Computed values

Formula; Space group; System; Method; Remark; Frequency below which phonons carry 50% of the heat [THz]; Λ_ph at 50% cumulative κ_ph [nm]
4H-silicon carbide; P63mc, #186; Zn incorporated on the Si sublattice (Zn_Si), 4H phase, Si h-site, charge q = 0, 2 unpaired spins, defect density 1e20 cm⁻³, 300 K, BTE-RTA; HSE06 (partly with r2SCAN force constants) + T-matrix and Boltzmann transport; "the same calculation in r2SCAN missed its lab check; leaves out scattering by the defect's spin or reorientation; rough, as its electronic state depends on the k-points"; 2.4; 2300